Computed values

Q: What does r2SCAN give for Hf$_5$C$_2$ (R-3m)?
A: The volume is 17 Å³/atom.

Task: estimate the r²SCAN+U+rVV10 result for CuFeGaRhO5 (P3m1).
Answer: volume 11 Å³/atom

Task: estimate the r²SCAN+rVV10 result for TiRu$_2$P$_3$ (Pnma).
Answer: volume 14 Å³/atom

Task: estimate the r2SCAN result for Ta$_3$CoB$_4$ (I4$_1$/amd).
Answer: volume 10 Å³/atom

Task: estimate the r2SCAN result for Cd$_2$CoO$_4$ (Fddd).
Answer: volume 13 Å³/atom

Q: What does r²SCAN+U give for Cu5MgCo12O24 (I-4m2)?
A: The volume is 9 Å³/atom.

Task: estimate the r²SCAN+U result for CuF (P3$_1$21).
Answer: volume 12 Å³/atom

Q: What does r²SCAN+rVV10 give for Fe2HfSe4 (P-1)?
A: The volume is 23 Å³/atom.

Q: What does r2SCAN give for Ca$_3$RhBi$_3$ (Pnma)?
A: The volume is 30 Å³/atom.

Task: estimate the r2SCAN result for Fe$_2$CuBe$_2$Al (P4/mmm) (without spin polarization).
Answer: volume 10 Å³/atom

Q: What does r²SCAN+U+rVV10 give for NiCo2SnO6 (Pna21)?
A: The volume is 10 Å³/atom.

Task: estimate the r2SCAN result for BaY$_2$Mg$_2$C$_3$ (P-1).
Answer: volume 23 Å³/atom

Task: estimate the r2SCAN result for BaRu2O7 (Ama2).
Answer: volume 13 Å³/atom

Task: estimate the r2SCAN result for pyrite ReN$_2$.
Answer: volume 10 Å³/atom

Task: estimate the r2SCAN result for AcFe2Ge2 (C2/m).
Answer: volume 20 Å³/atom

Q: What does r2SCAN give for Li$_2$Mn$_2$GaTe$_5$ (P2$_1$)?
A: The volume is 31 Å³/atom.